First-principles data

At the r2SCAN level, the D023 Al3Zr(114) / 7 atomic planes of N-terminated rock-salt TiN(111) / D023 Al3Zr(114) junction (stacked bottom to top, 1:8:1 surface unit cells, max. strain 3.6%, parallel close-packed directions, aligned electrodes) (remark: an idealized interface) shows an areal net Bader charge density of the lower Al3Zr slab of 17.5 e/nm², a Bader charge per area on the TiN (positive = electron deficit) of -35.0 e/nm² and an areal net Bader charge of the upper Al3Zr of 17.5 e/nm².